Computed values

| Crystal | Symmetry | Method | Remark | Result |
|---|---|---|---|---|
| SrAl$_2$Cm$_2$O$_7$ | No. 139 | r²SCAN shifted to the HSE06 gap | - | refractive index at 589 nm (across c) 2.02; refractive index at 589 nm (along c) 2.03 |
| Nb$_5$Si$_3$B | No. 193 | DFT (r2SCAN) | - | shear modulus 136 GPa; Young's modulus 337 GPa; Poisson ratio 0.24; density 6.99 g/cm³; hydrostatic bulk modulus 213 GPa; universal anisotropy index 0.01 |
| TaAlBa$_2$S$_6$ | No. 166 | DFT (r2SCAN) | - | nearest neighbours (Al–S) 2.39 Å; nearest neighbours (Ta–S) 2.43 Å; nearest neighbours (Ba–S) 3.42 Å |
| FeAsO4 | Pmn21 | r²SCAN+U | - | mean electron mass 21.00 m_e |
| PtPd$_4$Fe$_3$ | No. 51 | DFT (r2SCAN) | - | mean Bader charge (Fe) 0.68 e; mean Bader charge (Pd) -0.36 e; mean Bader charge (Pt) -0.57 e |
| SnAuTi$_4$N$_2$ | No. 187 | DFT (r2SCAN) | metallic, and in good metals electrons carry most of the heat | bulk over shear modulus 2.09; longitudinal sound speed 5.95 km/s; transverse sound speed 3.22 km/s; mean sound speed 3.59 km/s; Debye temperature 446 K; minimum lattice thermal conductivity 1.2 W/(m K) |
| cobalt phosphoselenide (CoPSe) | No. 29 | hybrid DFT (HSE06) | - | computed band gap 1.71 eV |
| Cs2NaMg2H7 | I4/mmm | r²SCAN+rVV10 | - | energy of formation -0.32 eV/atom |
| MgCeS$_3$ | No. 11 | r²SCAN + SOC | - | valence spin splitting 0.00 meV; valence spin splitting coefficient α 0.00 eV Å; conduction spin splitting 0.00 meV; conduction spin splitting coefficient α 0.00 eV Å |
| CoCu$_2$Rb$_3$F$_9$ | No. 5 | r²SCAN+U | - | mean Bader charge (Rb) 0.90 e; mean Bader charge (Cu) 1.43 e; mean Bader charge (Co) 1.55 e; mean Bader charge (F) -0.79 e |
| Mn$_2$CaO$_4$ | No. 70 | r²SCAN+U | - | quadrupole coupling size (Mn) 36.6 MHz; highest NQR line (Mn) 9.79 MHz; field gradient Vzz (O) -4.51 ×10²¹ V/m²; field gradient's asymmetry (O) 0.46; quadrupole coupling size (O) 2.79 MHz; highest NQR line (O) 0.806 MHz |
| BiSrLi | No. 62 | r²SCAN shifted to the HSE06 gap + SOC | - | computed onset above band gap 0.44 eV; onset of direct absorption at 10 per μm 1.76 eV; direct absorption at 589 nm 20 per μm; efficiency of an ideal solar cell 0.5 μm thick by direct absorption 13.0 % |
| PuZnCsCl$_6$ | No. 149 | r²SCAN+U | - | other spins edge below the valence band top 1.77 eV; other spins edge above the conduction band bottom 1.36 eV |
| InPd$_6$Ca$_5$ | No. 71 | DFT (r2SCAN) | - | absorption of a small sphere in water (400 to 700 nm) 38 μm²/μm³; absorption of a small sphere in water (700 to 1350 nm) 4.2 μm²/μm³ |
| In$_2$MgLa | No. 225 | DFT (r2SCAN) | - | electrons per atom (filled shells, In 5p) 2.2; band centre from the Fermi level (filled shells, In 5p) -2.23 eV |
| HfNiCuSi2 | I-4m2 | DFT (r2SCAN) | - | nearest neighbours (Cu–Si) 2.29 Å; nearest neighbours (Ni–Si) 2.29 Å; nearest neighbours (Hf–Si) 2.86 Å |
| Bi$_4$Ca$_2$Ba$_3$ | No. 12 | r²SCAN+rVV10 | - | mean Bader basin volume (Ba) 31.9 Å³; mean Bader basin volume (Ca) 16.8 Å³; mean Bader basin volume (Bi) 57.6 Å³ |
| C$_{14}$H$_{10}$Cl$_2$N$_2$ | No. 14 | r²SCAN+rVV10 | - | electrons per atom (filled shells, C 2p) 2.8; band centre from the valence band top (filled shells, C 2p) -5.06 eV; electrons per atom (filled shells, H 1s) 0.7; band centre from the valence band top (filled shells, H 1s) -6.05 eV; electrons per atom (filled shells, N 2p) 3.3; band centre from the valence band top (filled shells, N 2p) -3.90 eV |
| In$_5$PdTi$_4$ | No. 123 | DFT (r2SCAN) | - | bulk modulus 97 GPa |
| In$_3$Rh$_2$Nb$_3$ | No. 189 | DFT (r2SCAN) | - | volume 18.2 Å³/atom |
| Hf2NiRu | P4/mmm | DFT (r2SCAN) | - | mean interband ε2 from 800 to 2500 nm 35 |
| TaSc$_2$Ca$_3$N$_6$ | No. 12 | DFT (r2SCAN) | - | unscreened plasma energy of free electrons 2.60 eV; least unscreened plasma energy over polarisations 2.31 eV; lowest plasmon 1.28 eV; width of clear window above plasmon 0.00 eV; sunlight absorbed by an opaque piece 70 %; daylight through a 10 nm film 60 % |
| ZnPr$_2$BaS$_5$ | No. 140 | DFT (r2SCAN) | - | hole mass (in the ab plane) 0.89 m_e; hole mass (along c) 0.76 m_e |
| In$_2$Pd$_6$As | No. 189 | DFT (r2SCAN) | - | interband ε2 (3 eV) 9.4; interband ε2 (5 eV) 6.1 |